First-principles data

Compound, Space group, System, Theory, Volume per atom [Å^3/atom]
Rh6Cu3AlIn2, "C2/m, #12", -, GGA-PBEsol, 13.9
WCo4Rh4, "Cm, #8", -, GGA-PBEsol, 12.4
C10H10Cl2CdN6O2, "P-1, #2", biaxially strained by -1.2% in the (001) plane, rVV10, 10.5
HfTiVTe6, "P3m1, #156", biaxially strained by -1.6% in the (0001) plane, rev-vdW-DF2, 26.5
Ag4In4Se5S3, "P1, #1", biaxially strained by -1% in the (001) plane, r²SCAN, 26.5
Pt3In2, "P6_3/mmc, #194", uniaxial strain ε = -3% along [1-100], GGA-PBEsol, 18.3
VOF (vanadium(III) oxyfluoride), "P4_12_12, #92", -, r²SCAN, 10.9
In3Al2BP6, "P3m1, #156", at 3 gigapascals, MACE-MPA-0 (machine-learned potential), 21.4
Pt2CoNiAl4, "P4mm, #99", -, HSE12, 12.8
Ta3MoN2, "P3m1, #156", biaxially strained by +1.5% in the (0001) plane, GGA-PBEsol, 13.1
TaNbCo4Al2, P4/mmm, -, OFR2, 12.8
Mg4Sc5Ni, "P4/mmm, #123", -, LDA, 20.4
RuSe4, C2/m, -, LDA, 20.5
Ta4Nb7, "P-1, #2", at 3 gigapascals, GGA-PBEsol, 17.3
Zn6SSe2Te3, "Pmm2, #25", -, PET-MAD-S 1.6+D3(BJ) (machine-learned potential), 24.5
Ga5P2AsSb2, "I-4m2, #119", biaxially strained by -3% in the (001) plane, PET-MAD-S 1.6 (machine-learned potential), 23.2